- CsMgF3 (Pm-3m): PBE+D3(BJ) electron effective mass 0.44 m_0